| Compound | Space group | System | Functional | Remark | Result |
|---|---|---|---|---|---|
| SiC | P63mc | As on C's site at the single Shockley stacking fault (4,2) on (0001), 6H polytype, Zhdanov numbers counted towards the Si face, charge +1 | r2SCAN meta-GGA | not checked against measurements | dopant segregation energy at the site closest to the fault plane, taken from the side of the polar fault with the lower dopant energy, negative values meaning segregation is favored 0.104 eV; dopant segregation energy at the most favorable site near the fault, taken from the side of the polar fault with the lower dopant energy, negative values meaning segregation is favored -0.020 eV |
| face-centered cubic Rh | - | relaxed using the r2SCAN functional | r2SCAN + spin-orbit coupling | - | Sharvin conductance per unit area through the (001) plane 2.31 ×10¹⁵ S/m²; Sharvin conductance per unit area through the (110) plane 2.26 ×10¹⁵ S/m²; Sharvin conductance per unit area through the (111) plane 2.15 ×10¹⁵ S/m² |
| Y adatom on free-standing monolayer 2H-WS2 | - | - | r2SCAN+rVV10 | the carrier is lower when delocalised; the same atoms are lower as another defect; such values missed their lab check | transition level ε(0/1−) measured from the VBM 2.43 eV; transition level ε(0/1−) measured down from the CBM -0.45 eV; ε(0/-1) − E_vac -3.53 eV |
| amorphous 1:2:1 indium-gallium-zinc oxide | - | Zn atom (bonded to 4 O; to 5 O without the defect; 2.58 Å from the defect) at an O vacancy holding one H (charge -1; as H on metal; the missing O was bonded to 1 In, 2 Ga and 1 Zn; nearest metals Ga at 1.6 Å, In at 1.8 Å, Ga at 2.1 Å, Zn at 2.6 Å and Zn at 3.6 Å) | LAK on r2SCAN geometries | such values missed their lab check; a learned potential made the glass; metals trap two of the electrons, and in HSE06 such forms are almost never as stable as charge +1 | C_Q(⁶⁷Zn) 25.2 MHz |